Computed values

ωB97X-D3(BJ) predicts that the transition state of the gas-phase reaction Ru(C2H5)Cp(CO)2 + Si(O)(OSiH3)2 → Ru(OSi(OSiH3)2(CH2CH3))Cp(CO)2 (singlet path, step 2 of 2; second reactant: a molecular model of a silanone, which is an Si=O; surface modeled: silica) has a r_Ru–C (bond cleaved in the reaction) of 3.30 angstrom, a Mayer bond order of the Ru–C bond broken in the reaction of 0.04, a ruthenium–oxygen distance for the bond that the reaction forms of 2.61 angstrom, a Mayer bond order (MBO) of the Ru–O bond created during the reaction of 0.10, a silicon–carbon distance for the bond that the reaction forms of 1.85 angstrom and a Mayer bond order (MBO) of the Si–C bond created during the reaction of 1.14.

ωB97X-D3(BJ) predicts that the transition state of the gas-phase reaction Ru(cyclo[CHCHCHCHN])(EtCp) + SiH(OSiH3)3 → RuH(cyclo[CHCHCHCHN]) + Si(OSiH3)3(cyclo[C(CH2CH3)CHCHCHCH]) (singlet path, step 1 of 2; second reactant: a molecular model of a hydride; surface modeled: silica) has a r_Ru–C (bond cleaved in the reaction) of 2.10 angstrom, a Mayer bond order of the Ru–C bond broken in the reaction of 2.80, a r_Si–H (bond cleaved in the reaction) of 1.49 angstrom, a Mayer bond order of the Si–H bond broken in the reaction of 0.77, a ruthenium–hydrogen distance for the bond that the reaction forms of 1.96 angstrom and a Mayer bond order (MBO) of the Ru–H bond created during the reaction of 0.19.

ωB97X-D3(BJ) predicts that the gas-phase ligand exchange Ru(CH3)Cp(CO)2 + GeH4 → RuHCp(CO)2 + GeH3CH3 has a distance between the Ru and C atoms of the reacting bond in the first reactant of 2.12 angstrom, a Mayer bond order of the reacting Ru-C bond in the first reactant of 0.94, a Hirshfeld charge of Ru in the first reactant of 0.33 e, a R_Ge–H (reacting bond in reactant 2) of 1.53 angstrom, a MBO of the reacting Ge–H bond in reactant 2 of 0.96 and a Hirshfeld charge on Ge in the second reactant of 0.24 e.

ωB97X-D3(BJ) gives the gas-phase ligand exchange Ru(CH2CHCH2)2(cod) + SiH2Cl2 → Ru(CH2CHCH2)(cod)Cl + SiH2ClCH2CHCH2 (cod: 1,5-cyclooctadiene) a distance between the Ru and C atoms of the reacting bond in the first reactant of 2.17 angstrom, a Mayer bond order of the reacting Ru-C bond in the first reactant of 1.85, a Hirshfeld charge of Ru in the first reactant of 0.40 e, a R_Si–Cl (reacting bond in reactant 2) of 2.04 angstrom, a MBO of the reacting Si–Cl bond in reactant 2 of 1.18 and a Hirshfeld charge on Si in the second reactant of 0.35 e.